Computed values

PET-OMat-S (machine-learned potential) predicts that MoWTaP3 [P3m1] (remark: without LO-TO splitting) has a highest phonon wavenumber at q = 0 (without LO–TO splitting) of 430 1/cm.
GW (G0W0 from PBE) predicts that Ga3InSe3S [P3m1] has a theoretical band gap E_g of 1.6 eV.
PBE gives Zn3Mg4O7 [R3m] (+0.5% biaxial strain in the (0001) plane) a strain energy of 0.586 meV atom⁻¹ and a mean in-plane normal stress in the tension-positive convention of 1.861 GPa.
PBEsol predicts that SnAuNd [P63mc] has a volume per atom of 24 Å³/atom.